Task: estimate the r²SCAN result for Fe2BiO (I41/amd).
Answer: elastic shear modulus 26 GPa and Young's modulus E 71 GPa

Task: estimate the r²SCAN result for Mn2MoB4 (#71).
Answer: elastic shear modulus 205 GPa and Young's modulus E 488 GPa

Task: estimate the r²SCAN+rVV10 result for Ge2Te3 (#12).
Answer: elastic shear modulus 6 GPa and Young's modulus E 15 GPa

Q: What does r²SCAN give for Ti6ON2 (#58)?
A: The elastic shear modulus is 116 GPa and the Young's modulus E is 293 GPa.

Task: estimate the r²SCAN+rVV10 result for rock-salt yttrium bismuthide (#225).
Answer: elastic shear modulus 37 GPa and Young's modulus E 93 GPa

Task: estimate the GGA-PBEsol result for Pd2PbO4 (#88).
Answer: elastic shear modulus 51 GPa and Young's modulus E 134 GPa

Task: estimate the r²SCAN+rVV10 result for Ga3Te (#166).
Answer: elastic shear modulus 22 GPa and Young's modulus E 59 GPa

Q: What does r²SCAN give for InMn7N2 (#123)?
A: The elastic shear modulus is 71 GPa and the Young's modulus E is 174 GPa.

Q: What does r²SCAN+rVV10 give for beta-lithium phosphate?
A: The elastic shear modulus is 46 GPa and the Young's modulus E is 116 GPa.

Q: What does GGA-PBEsol give for Al12Mo (#204)?
A: The elastic shear modulus is 62 GPa and the Young's modulus E is 153 GPa.

Q: What does r²SCAN+rVV10 give for Tl6TeO12 (#148)?
A: The elastic shear modulus is 45 GPa and the Young's modulus E is 122 GPa.

Task: estimate the r²SCAN+rVV10 result for silicon monotelluride (#160).
Answer: elastic shear modulus 39 GPa and Young's modulus E 91 GPa